the aqueous reaction H3PO4 + SiF3(OB(OH)2) → SiF3(OP(O)(OH)2) + B(OH)3, undissociated molecules at 1 mol/L in pure water, no explicit solvent by LC-ωPBE-D3(BJ)/SMD//B3LYP-D4 (remark: checked against only a few measurements) => Gibbs energy of reaction at 25 °C 7.9 kJ/mol